{"compound": "Al3Cu4W", "space_group": "P4/mmm", "system": "(110) facet, 3.9 Å film", "method": "DFT-r2SCAN", "vacuum work function [eV]": 4.39}